DFT results

Within LAK on r2SCAN geometries, an O atom (bonded to 3 In and 1 Zn; 3.84 Å from the defect) at interstitial H (charge +1; as a hydroxyl; nearest metals Zn at 2.5 Å, Zn at 2.6 Å, In at 2.6 Å, In at 2.6 Å and Zn at 2.8 Å) in amorphous In-Zn oxide (In:Zn = 1:2) (remark: such values missed their lab check; a learned potential made the glass) is found to have a ¹⁷O quadrupolar coupling constant C_Q of 2.52 MHz. An O atom (bonded to 1 Ga and 3 Zn; 3.88 Å from the defect) at an O vacancy holding one H (charge +1; as H on metal; the missing O was bonded to 1 In, 1 Ga and 2 Zn; nearest metals Ga at 1.9 Å, Zn at 2.0 Å, In at 2.1 Å, Zn at 2.6 Å and Ga at 3.5 Å) in a-InGaZnO4 model prepared by cooling at 270 K/ps was studied in r²SCAN (remark: such values missed their lab check; a learned potential made the glass; the sign means little, as η is near 1), where its ¹⁷O quadrupolar coupling constant C_Q equals 2.76 MHz and its EFG tensor asymmetry equals 0.96. An O atom (bonded to 2 In, 1 Ga and 1 Zn; 2.59 Å from the defect) at an O vacancy holding one H (charge -1; as H on metal; the missing O was bonded to 2 In and 1 Zn; nearest metals In at 2.0 Å, Zn at 2.3 Å, In at 2.5 Å, Ga at 2.8 Å and Ga at 3.4 Å) in non-crystalline In–Ga–Zn oxide with [In]:[Ga]:[Zn] = 3:2:1 was studied in HSE06 on r2SCAN geometries (remark: such values missed their lab check; a learned potential made the glass; it may ionize in a larger cell; metals trap two of the electrons, and in HSE06 such forms are almost never as stable as charge +1), where its ¹⁷O quadrupolar coupling constant C_Q equals -3.57 MHz. An O atom (bonded to 3 Ga; 2.58 Å from the defect) at an O vacancy (charge 0; the missing O was bonded to 3 Ga; nearest metals Ga at 1.5 Å, Ga at 1.6 Å, Ga at 2.2 Å, Ga at 3.5 Å and Ga at 3.9 Å) in a-In-Ga-O (cation ratio In:Ga = 1:5) was studied in HSE06 on r2SCAN geometries (remark: such values missed their lab check; a learned potential made the glass), where its ¹⁷O quadrupolar coupling constant C_Q equals 6.29 MHz. An O atom (bonded to 2 In and 1 Ga; 3.99 Å from the defect) at an O vacancy (charge +2; the missing O was bonded to 4 In; nearest metals In at 2.1 Å, In at 2.2 Å, In at 2.6 Å, In at 2.9 Å and In at 3.5 Å) in non-crystalline In–Ga–Zn oxide with [In]:[Ga]:[Zn] = 2:1:1 was studied in r²SCAN (remark: such values missed their lab check; a learned potential made the glass), where its ¹⁷O quadrupolar coupling constant C_Q equals 3.46 MHz and its EFG tensor asymmetry equals 0.49. Within r²SCAN, an O atom (bonded to 2 In and 2 Zn at 1.92 to 2.25 Å) in non-crystalline In–Ga–Zn oxide with [In]:[Ga]:[Zn] = 5:1:6 (defect-free quenched configuration #1) (remark: such values missed their lab check; a learned potential made the glass; the sign means little, as η is near 1) is found to have a ¹⁷O quadrupolar coupling constant C_Q of -1.87 MHz and an EFG tensor asymmetry of 0.99. Within HSE06 on r2SCAN geometries, an O atom (bonded to 1 In, 2 Ga and 1 Zn; 3.46 Å from the defect) at interstitial H (charge -1; as a hydroxyl; nearest metals Zn at 2.5 Å, In at 2.7 Å, In at 2.7 Å, In at 2.9 Å and Ga at 3.1 Å) in amorphous In-Ga-Zn oxide (In:Ga:Zn = 4:2:3) (remark: such values missed their lab check; a learned potential made the glass; it may ionize in a larger cell; metals trap two of the electrons, and in HSE06 such forms are almost never as stable as charge +1; the sign means little, as η is near 1) is found to have a ¹⁷O quadrupolar coupling constant C_Q of -2.13 MHz. An O atom (bonded to 1 In and 2 Ga; 2.56 Å from the defect) at an O vacancy holding one H (charge -1; as H on metal; the missing O was bonded to 3 In; nearest metals In at 1.6 Å, In at 2.1 Å, Ga at 3.1 Å, In at 3.5 Å and In at 3.6 Å) in a-In-Ga-O (cation ratio In:Ga = 1:1) was studied in r²SCAN (remark: such values missed their lab check; a learned potential made the glass; it may ionize in a larger cell; metals trap two of the electrons, and in HSE06 such forms are almost never as stable as charge +1), where its ¹⁷O quadrupolar coupling constant C_Q equals 6.32 MHz and its EFG tensor asymmetry equals 0.36.